Calculated properties

Compound	Space group	Case	Functional	Result
AuCo2NiSn4	#10	-	GGA-PBE	electronic density of states near the Fermi level (within about 0.4 eV) 0.547 states/eV per atom
Ta3NbC3Si	Immm	neutral Si vacancy, 32-atom cell	r²SCAN	electronic density of states near the Fermi level (within about 0.4 eV) 0.373 states/eV per atom
Ti8C5	R-3m	neutral C vacancy (site 1 of 3), 26-atom cell	r²SCAN	electronic density of states near the Fermi level (within about 0.4 eV) 0.563 states/eV per atom
RuCuAl12	#38	Ga-on-Al substitution (Ga_Al) (next to 9 Al and 2 Ru), 1 in 48	GGA-PBE	electronic density of states near the Fermi level (within about 0.4 eV) 0.412 states/eV per atom
ordered Hf0.4Zr0.2Ti0.4N	#160	Sn-on-Zr substitution (Sn_Zr), 1 in 4	LDA	electronic density of states near the Fermi level (within about 0.4 eV) 0.348 states/eV per atom
parkerite-type Pd3Bi2Se2	-	-	RPBE	electronic density of states near the Fermi level (within about 0.4 eV) 0.363 states/eV per atom
AlB2-type HfB2	P6/mmm	neutral H interstitial, under +1.6% of biaxial strain in the (0001) plane, 24-atom cell	GGA-PBE	electronic density of states near the Fermi level (within about 0.4 eV) 0.130 states/eV per atom
ordered Ge0.5SiSn0.5C	#156	-	GGA-PBE	electronic density of states near the Fermi level (within about 0.4 eV) 0.116 states/eV per atom
Hf2TiC3	#164	neutral missing C atom (v_C) (next to 6 Hf), 24-atom cell	GGA-PBEsol	electronic density of states near the Fermi level (within about 0.4 eV) 0.212 states/eV per atom
WC-type TaN	-	-	WC	electronic density of states near the Fermi level (within about 0.4 eV) 0.054 states/eV per atom
ZrReSi	#157	Sc-on-Zr substitution (Sc_Zr), 1 in 9	GGA-PBE	electronic density of states near the Fermi level (within about 0.4 eV) 0.343 states/eV per atom
TaWCN	#25	-	GGA-PBE	electronic density of states near the Fermi level (within about 0.4 eV) 0.115 states/eV per atom
Zr2Pt3S3Se7	P3m1	-	vdW-DF	electronic density of states near the Fermi level (within about 0.4 eV) 0.135 states/eV per atom
ZrSe3	P21/m	neutral Se vacancy (site 2 of 3), 32-atom cell	LDA	electronic density of states near the Fermi level (within about 0.4 eV) 0.118 states/eV per atom
ZrTaNb2N4	#187	neutral Zr-on-Nb antisite (Zr_Nb), 32-atom cell	r²SCAN	electronic density of states near the Fermi level (within about 0.4 eV) 0.257 states/eV per atom
Y2HfB6	R-3m	-	rev-vdW-DF2	electronic density of states near the Fermi level (within about 0.4 eV) 0.267 states/eV per atom; YB2–HfB2 mixing energy (P6/mmm endmembers as reference) 31.99 meV per atom
6R-CaSi2	#166	-	r2SCAN+D3(BJ)	electronic density of states near the Fermi level (within about 0.4 eV) 0.147 states/eV per atom
rock-salt ZrC	Fm-3m	Ta substituting for Zr, 6.25% Ta	WC	electronic density of states near the Fermi level (within about 0.4 eV) 0.170 states/eV per atom
Sc5Ta5Ge6	#6	neutral missing Ge atom (v_Ge) (site 1 of 6), 32-atom cell	r²SCAN	electronic density of states near the Fermi level (within about 0.4 eV) 0.603 states/eV per atom
ordered GaAs0.5Sb0.5	#160	neutral missing Ga atom (v_Ga) (next to 4 As), 32-atom cell	GGA-PBE	electronic density of states near the Fermi level (within about 0.4 eV) 0.242 states/eV per atom
Ta2NbSi6	C222	neutral Nb vacancy, 36-atom cell	r²SCAN	electronic density of states near the Fermi level (within about 0.4 eV) 0.284 states/eV per atom
NbWMoReS8	#25	-	SCAN	electronic density of states near the Fermi level (within about 0.4 eV) 0.343 states/eV per atom
HfCoNiSi2	#119	neutral Si-on-Ni antisite (Si_Ni), 25-atom cell	GGA-PBE	electronic density of states near the Fermi level (within about 0.4 eV) 0.564 states/eV per atom; spin polarisation in the vicinity of the Fermi level -5.41 %; net spin magnetisation per cell 2.172 Bohr magnetons; maximum site-projected spin moment 0.564 Bohr magnetons
C15 YRh2	-	neutral missing Rh atom (v_Rh), 24-atom cell	GGA-PBEsol	electronic density of states near the Fermi level (within about 0.4 eV) 0.739 states/eV per atom